Calculated properties

* adsorbed Ir cluster of 5 atoms on fluorinated alpha-Al$_2$O$_3$ (0001) having 15.3 F/nm² in bridging positions, best structure from the search, no reaction with the substrate: PBEsol (remark: the same calculation in r2SCAN+rVV10 missed its lab check; the program warned about an electronic state) reaction energy for cluster(N) → cluster(N−1) + isolated adatom, all adsorbed 5.51 eV